Simulation summary

With rev-vdW-DF2//r²SCAN+rVV10, we obtain for the reaction Zr* + 4 F* + 3 Htfac(g) → Zr vacancy + ZrF(tfac)3(g) + 3 HF(g) (tfac = trifluoroacetylacetonate) at a top Zr atom (originally bonded to 6 F) on (100) surface of β-ZrF$_{4}$ (1.54 nm² cell) (remark: r2SCAN+rVV10 missed its lab check on which materials etch) an energy change of the overall reaction per etched atom of 2.54 eV. Calculations on the gas-phase reaction Hf(CH3)2Cp2 + Si(NH2)4 → Hf(CH3)2(NH2)Cp + Si(NH2)3(cyclo[CHCHCHCHCH]) (second reactant: a molecular model of an amino group; surface modeled: silicon nitride) with PW6B95-D3(BJ)//ωB97X-D3(BJ) (remark: not checked against measurements) yield an enthalpy change from reactants to products at 298 K of 150.7 kJ mol⁻¹. Calculations on O-site vacancy in 5:1 In:W amorphous oxide (cation atomic ratio) (20 sampled sites that can trap electrons, Fermi level at the conduction band minimum) with HSE06 (relaxed in HSE06) (remark: a learned potential made the glass; not checked against measurements; single trapped electrons weren't searched, and may be lower in hybrids) yield a proportion of sites with equilibrium charge state +2 of 50 % and a proportion of sites with equilibrium charge state 0 of 50 %. With B3LYP-D4/C-PCM, we obtain for the third reaction intermediate for H$_{3}$PO$_{4}$-induced rupture of the Si-N bond in a SiF$_{3}$-NHSiH$_{3}$ cluster representing silicon nitride, in aqueous solution (6 further explicit waters, etchant at 1 mol/L, associative path; at this point: adduct) a distance between the central Si and the leaving N of 1.964 Å. With HSE06 ΔSCF on r²SCAN geometries, we obtain for the Zr–Hf complex (Zr$_\text{La}$–Hf$_\text{La}$) in A-lanthanum oxide (charge 0, on the O site with 4 La at 2.37 to 2.45 Å, atom: Zr with 5 O at 2.08 to 2.18 Å, part of the defect) (remark: such values missed their lab check, which had only other elements) a ΔE$_{B}$(Zr 3d) relative to Zr_La (q = +1) of -1.91 eV. With HISS, we obtain for a Ga dangling bond (backed by three N) with added Cl near the interface of SiO2 on GaN(1-100) (0.6 Å into the GaN from interface 1) (remark: one site in one model; a metastable level in HSE06; a lower structure may be missing; the passivant also bonds to other atoms; its depth differs with its charge; the same calculation in HSE06 missed its lab check) a (+2/+1) charge transition level above the VBM of GaN of 0.64 eV. With HSE06//r²SCAN+rVV10, we obtain for the removal of one surface atom as H2O(g) on hydroxylated MgO(111), with 13.1 bridging OH per nm², after adsorbing 4.4 HCl per nm² (0.92 nm² cell) (remark: not checked against measurements; a rebuilt layer, which a real surface needn't reach; an upper bound) a ΔE$_{rem}$ (minimum over sites found, any ligands supplied by the surface) of 0.71 eV. Calculations on the Ti–Mg complex (Ti$_\text{Zr}$–Mg$_\text{Zr}$) in monoclinic zirconia (charge 0) with DFT-r2SCAN yield a Bader partial charge q on one oxygen atom lying 0.7 Å from the defect center of -1.21 e, a Bader partial charge q on one oxygen atom lying 2.3 Å from the defect center of -1.25 e, a Bader charge of one O atom 2.4 Å from the defect center (lower value of the 2 types at that distance) of -1.39 e, a q$_{Bader}$(O) for one atom 2.4 Å from the defect center (higher of 2 distinct values at this distance) of -1.23 e, a Bader partial charge q on one oxygen atom lying 2.8 Å from the defect center of -0.75 e and a Bader partial charge q on one oxygen atom lying 2.9 Å from the defect center of -1.38 e. Calculations on the band of the symmetric C-H stretch of CH2 bonded to C and N (the higher in wavenumber of 2 such; one mode per cell) at the reacting site before the step (O)2Hf(NEtMe)2* + H2O → (O)2Hf(NEtMe)(OH)* + HNEtMe (earlier: Hf(NEtMe)4 binds at O-H and loses NEtMe as HNEtMe, then the grafted group loses NEtMe as HNEtMe to another O-H) on OH-terminated amorphous SiO$_{2}$ (4.1 OH nm⁻²) (1.5 nm² cell) with rev-vdW-DF2 (remark: one small patch, and a learned potential made the glass) yield an average length of the stretching bonds of 1.108 Å. With r²SCAN+rVV10, we obtain for a B adatom on bare GaN(10$\bar{1}$0) (remark: not checked against measurements; one such structure, met by chance) an E$_{ad}$ from the free atom, after surface incorporation or rearrangement of -7.023 eV. Calculations on the reaction HI* + O* → OH* + I* on Al/Cu-terminated η2-CuAl(001) (axes b < c < a) with harmonic transition-state theory on r²SCAN+rVV10//rev-vdW-DF2 (remark: the same calculation in rev-vdW-DF2 missed its lab check on barriers) yield a log10(k$_{f}$/s⁻¹) at 200 °C, per site at unit coverages of 11.8, a log10(k$_{f}$/s⁻¹) at 300 °C, per site at unit coverages of 12.0, a log10(k$_{f}$/s⁻¹) at 400 °C, per site at unit coverages of 12.2 and a log10 of the reverse rate coefficient in s⁻¹ per surface site at 300 °C, for unit coverages of the reacting species of -2.7. With HSE06 on r²SCAN geometries, we obtain for an O atom (bonded to 3 Ga; 2.55 Å from the defect) at an O vacancy holding one H (charge +1; as H on metal; the missing O was bonded to 1 In and 2 Ga; nearest metals Ga at 1.7 Å, In at 2.2 Å, Ga at 2.8 Å, Ga at 3.0 Å and Ga at 3.3 Å) in amorphous In-Ga-O with In:Ga = 1:5 (remark: such values missed their lab check; a learned potential made the glass; includes a lasting rearrangement of the glass) a ¹⁷O quadrupole coupling constant (C_Q) of 4.72 MHz. Calculations on an O atom (bonded to 2 Ga and 2 Zn; 2.57 Å from the defect) at an O vacancy (charge 0; the missing O was bonded to 2 Ga and 1 Zn; nearest metals Zn at 1.3 Å, Ga at 1.6 Å, Ga at 2.8 Å, Ga at 3.2 Å and Ga at 3.5 Å) in amorphous Ga-Zn oxide (Ga:Zn = 2:1) with DFT-r2SCAN (remark: such values missed their lab check; a learned potential made the glass; includes a lasting rearrangement of the glass) yield a ¹⁷O quadrupole coupling constant (C_Q) of 2.35 MHz and an electric field gradient asymmetry parameter of 0.54. Calculations on a surface Si atom (bonded to H and 3 N; 0.3 Å below the adsorbate-free surface's top heavy atom) beside reacted SiH2(NEt2)2 (split into C8H21N2Si (on N and Si) and H (on Si)) on bare β-Si3N4(0001) (coverage 0.67 per nm²) with PBEsol ΔSCF on r²SCAN+rVV10 geometries (remark: its lab check passed, but had no case like this; the surface is metastable, as it has a lower form; other products may be lower) yield a Si 2p3/2 binding energy (referenced to the vacuum level of the adsorbate-free surface, calibrated to one measured line) of 106.90 eV and a Si 2p3/2 binding energy shift relative to the substrate peak of 0.17 eV. Calculations on a Ga atom (with a share of the trapped electrons; neighbours O at 1.85, 1.95 and 2.01 Å; nearest metal In at 2.55 Å; 2.34 Å from the defect) at an O vacancy holding one H (charge -1; as H on metal; the missing O was bonded to 2 In, 1 Ga and 1 Zn; nearest metals In at 1.7 Å, Zn at 2.2 Å, Ga at 2.3 Å, In at 3.1 Å and Ga at 3.4 Å) in non-crystalline In–Ga–Zn oxide with [In]:[Ga]:[Zn] = 2:3:1 with HSE06 ΔSCF on r²SCAN geometries (remark: not checked against measurements; a learned potential made the glass; it may ionize in a larger cell; metals trap two of the electrons, and in HSE06 such forms are almost never as stable as charge +1; without the cell's charged background, about 0.2 eV higher per unit of positive charge) yield a Ga 2p binding energy relative to the average for gallium in the defect-free film of -0.92 eV. Calculations on an H atom (neighbours Ga at 1.70 Å (which has 4 O), In at 1.83 Å (4 O); nearest O at 2.25 and 2.50 Å) at an O vacancy with one H 2.4 Å away (charge 0; as H on metal; the missing O was bonded to 2 In and 1 Ga; the metals nearest to the vacant site are Ga at 1.7 Å, In at 2.0 Å, In at 2.6 Å, In at 3.1 Å and Ga at 3.5 Å) in amorphous In-Ga oxide (In:Ga = 1:2) with HSE06 on r²SCAN geometries (remark: not checked against measurements; a learned potential made the glass; this form is never the stable one in HSE06) yield a Fermi contact term of the ¹H hyperfine interaction of 21.4 MHz, a ¹H hyperfine coupling tensor principal component (smallest in magnitude) of 19.6 MHz, a ¹H HFCC (intermediate-magnitude principal component) of 19.8 MHz and a principal value of A(¹H) with the largest magnitude of 24.7 MHz. Calculations on the gas-phase dissociation PdCl2(cod) → PdCl(cod) + Cl (cod: 1,5-cyclooctadiene) with PBE0-D3(BJ)//ωB97X-D3(BJ) (remark: not checked against measurements) yield a BDE at 0 K of 2.92 eV. Calculations on the ligand transfer F* + CH3COOH → CH3COO* + HF, which hands CH3COO to a top Zr atom (originally bonded to 6 F) on (100) surface of β-ZrF$_{4}$ (1.54 nm² cell) with r²SCAN+rVV10 (remark: the product has a lower form) yield a ZPE correction to the reaction energy (separated reactants → separated products) of -0.06 eV. With PBEsol on HSE06 geometries, we obtain for Cr incorporated on the B sublattice in BN (boron nitride) (F$\bar{4}$3m) (charge 0, spin 3/2, about C2v symmetry, nucleus: B with 4 N at 1.53 to 1.58 Å, 2.66 Å from the atom with the most spin, mean of 4 alike) (remark: the sign means little, as η is near 1) a ¹¹B quadrupolar coupling constant C$_{Q}$ of -0.21 MHz. Calculations on Ru incorporated on the Sn sublattice in rutile tin dioxide (P4$_{2}$/mnm) (charge 0, spin 1, about D2h symmetry, nucleus: O with 3 Sn at 2.05 to 2.06 Å, 3.81 Å from the atom with the most spin, mean of 4 alike) with DD-PBE0 on HSE06 geometries yield a ¹⁷O A$_{iso}$ of -0.86 MHz, an anisotropic ¹⁷O hyperfine coupling constant b (A∥ = a + 2b) of -0.34 MHz, an eQV_zz/h at the ¹⁷O nucleus of 6.53 MHz and a spin density integrated over the atom's Voronoi cell of 0.002 electrons. With DFT-r2SCAN, we obtain for an O vacancy with added F near the interface of amorphous La2O3 on amorphous SiO2 (2.4 Å into the amorphous La2O3 from interface 1) (remark: one site in one model; a lower structure may be missing; not checked against measurements) a reaction energy of passivation with F$_{2}$ as the atomic reservoir, E$_{F}$ at midgap of amorphous La$_{2}$O$_{3}$ (negative if exothermic) of -5.64 eV and a passivation energy relative to HF less 1/2 H$_{2}$, E$_{F}$ at midgap of amorphous La$_{2}$O$_{3}$ (negative if exothermic) of -2.82 eV. Calculations on Be$_\text{i}$ diffusion in HfSiO$_{4}$ (hafnium silicate) (I4$_{1}$/amd) (path: the lowest for long-range travel along one line, charge +2) with DFT-r2SCAN (remark: not checked against measurements) yield a diffusion barrier at -1.5% volume change under isotropic (hydrostatic) strain of 0.372 eV, a diffusion barrier at +1.5% volume change under isotropic (hydrostatic) strain of 0.347 eV, a migration energy at -2% biaxial strain in the (001) plane of 0.419 eV, a migration energy at +2% biaxial strain in the (001) plane of 0.303 eV, a migration energy at -1% strain under uniaxial stress along [100], most favorable orientation of 0.366 eV and a migration energy at +1% strain under uniaxial stress along [100], most favorable orientation of 0.342 eV. Calculations on Cr incorporated on the Hf sublattice in ordered Hf$_{0.5}$Zr$_{0.5}$O$_{2}$ (Pc) (net spin 2 μB at charge 0 and 3 μB at charge -1) with DD-r²SCAN + one-dimensional multiphonon theory with HSE06 coupling (remark: the host also self-traps holes; near or past the s-wave limit, so it only shows fast capture; depends on where the coupling is taken; such values missed their lab check badly, and real capture can be far faster) yield a direct non-radiative multiphonon capture cross-section for holes at room temperature, defect initially in charge state -1 of 7.7e-15 cm². With r²SCAN+rVV10//rev-vdW-DF2, we obtain for Rh(CH$_{2}$CHCH$_{2}$)$_{3}$* → Rh(CH$_{2}$CHCH$_{2}$)$_{2}$(CH$_{2}$CHCH)* + H* on Rh(111) precovered with 12.7 H/nm² (1.57 nm² cell) (remark: the same calculation in rev-vdW-DF2 missed its lab check on clean surfaces' barriers; an adsorbed state may be short-lived; the slab's lower magnetic state isn't used) an activation barrier relative to the adsorbed reactant of 0.64 eV. With DFT (LDA), we obtain for SnS-type SnSiS$_{2}$ monolayer, SiS side up and SnS side down (uniform polarization reversal at fixed lattice) (remark: not checked against measurements; the gap closes away from the polar form, so it's sensitive to the k-mesh) a polarization switching barrier of 306.10 meV per 4-atom cell. Calculations on wurtzite GaN with Be on 12.5% of the cation sites and Ge on 12.5% of the cation sites (stress-free, one quasi-random Ga36Be6Ge6N48 cell) with r²SCAN+rVV10 yield a theoretical density of 5.880 g/cm³, an effective polar phonon frequency normal to the c axis of 558 1/cm and an effective polar phonon frequency along the c axis of 532 1/cm. Calculations on interstitial H near the interface of nitrided SiO2 on Si0.75Ge0.25(110) strained to Si (0.5 Å into the amorphous SiO2 from interface 1, bonded to 1 N at charge +1, bonded to 1 Si at charge -1) with DFT-HSE06 (remark: one site in one model; one charge is only metastable; this method missed its lab check) yield a (+1/-1) charge transition level above the VBM of Si$_{0.75}$Ge$_{0.25}$ of 1.03 eV, a trap level (+1/-1) below E$_{C}$ of Si$_{0.75}$Ge$_{0.25}$ of -0.13 eV, a Fermi level above the amorphous SiO$_{2}$ VBM at which charge states +1 and -1 have equal formation energy of 4.81 eV and a (+1/-1) charge transition level below the CBM of amorphous SiO$_{2}$ of 2.66 eV. Calculations on the gas-phase dissociative electron attachment e⁻ + Ge(hmds)(OH) → Ge(hmds)⁻ + OH (hmds: bis(trimethylsilyl)amido) with ωB97M-V//ωB97X-D3(BJ) (remark: not checked against measurements) yield a thermochemical threshold at 0 K of 3.59 eV. Calculations on an O atom (bonded to 3 Si at 1.77 to 1.82 Å; 4.4 Å from the defect's centre; at the Si/SiO2 interface at the channel's lower face) at an O vacancy (charge +2; 2.3 Å into the amorphous SiO2 from the SiO2/Hf0.5Zr0.5O2 interface nearest the channel's lower face) in a stack of Hf$_{0.5}$Zr$_{0.5}$O$_{2}$/SiO$_{2}$ gate stack on Si(001) with HSE06 ΔSCF (remark: atoms' shifts narrowly missed their lab check; one small model of the interface; includes a wider rearrangement of the stack; atoms move off their sites) yield an O 1s CLS vs. the average BE in the interior of the defect-free a-SiO$_{2}$ layer atop the channel of 0.99 eV. With optB88-vdW//rev-vdW-DF2, we obtain for the reaction MoO2Cl2(g) + 4 NH3(g) → MoN(s) + 3 H2(g) + 3/2 N2(g) + 2 HCl(g) + 2 H2O(g) (remark: this method missed its lab check, putting depositions too far uphill) a ΔE$_{elec}$ of reaction of 2.79 eV, a free energy of reaction, ΔG$_{r}$, at 200 °C and a partial pressure of 1 bar for each gas of 0.03 eV, a free energy of reaction, ΔG$_{r}$, at 300 °C and a partial pressure of 1 bar for each gas of -0.37 eV and a free energy of reaction, ΔG$_{r}$, at 400 °C and a partial pressure of 1 bar for each gas of -0.78 eV. Calculations on an O atom (bonded to 1 H at 0.98 Å and 2 Hf at 2.09 to 2.31 Å; bonded to the added H; 4.1 Å into the amorphous HfO2 from the interface) at an O vacancy with added 2 H (charge +4; 5.3 Å into the amorphous HfO2 from the interface) in a stack of amorphous HfO2 on amorphous InGaZnO4 with PBEsol ΔSCF on HSE06 geometries (remark: atoms' shifts narrowly missed their lab check; one small model of the interface; includes a wider rearrangement of the stack; the passivant doesn't stay bonded at the defect) yield an O 1s XPS peak shift toward higher binding energy from the average position inside the amorphous HfO$_{2}$ before the defect is introduced of 1.72 eV, an O 1s binding energy shift due to initial-state effects, relative to the line averaged over the interior of the amorphous HfO$_{2}$ before the defect is introduced of 1.14 eV and a core-hole screening part of the oxygen 1s XPS peak shift from the mean position inside the defect-free amorphous HfO$_{2}$ layer of 0.58 eV. Calculations on the reaction O-H* + O-BCl2* → (O)2BCl* + HCl (later ligand exchange; following O-H* + BCl3 → O-BCl2* + HCl; the grafted B is bonded to one O of the surface) on hydroxylated α-Al$_{2}$O$_{3}$(0001) with 15.3 bridging OH/nm² (1.37 nm² cell) with HSE06-D3(BJ)//r²SCAN+rVV10 (remark: not checked against measurements) yield a ΔE$_{r}$ at the best site identified, products at infinite separation of -0.10 eV.